Simulation summary

BaCu$_{2}$P$_{2}$ [I4/mmm, tetragonal], (100) surface, film thickness 7.9 Å | vdW-DF2 (remark: doubtful) | density of states within about 0.2 eV of the Fermi level: 0.509 states/eV per atom
Ti2PtNi2, (100) film, about 10 Å thick (on the ordered crystal's own axes), with Fe for the outermost Ni | DFT-r2SCAN (remark: doubtful) | density of states within about 0.2 eV of the Fermi level: 0.779 states/eV per atom | spin polarisation near the Fermi level: -23.18 % | largest spin moment on one atom: 3.109 μB
MgZnGa [P$\bar{6}$m2, hexagonal] | DFT-r2SCAN | density of states within about 0.2 eV of the Fermi level: 0.290 states/eV per atom | mean Fermi velocity: 11.82 10⁵ m/s
La3RhNi2Sn3 [P-62m], (10-10) surface, 19.2 Å film | DFT-HSE06 | density of states within about 0.2 eV of the Fermi level: 0.305 states/eV per atom